Computed values

Formula & Symmetry & System & Theory & Calculated band gap E$_g$ [eV] \\
\hline
Zn3SeTe2 & P3m1 & (11-20) surface, 6.4 Å film & PBEsol+D3 & 1.70 \\
VTiGeSi$_3$ & C2 & - & DFT (PBE) & 0.00 \\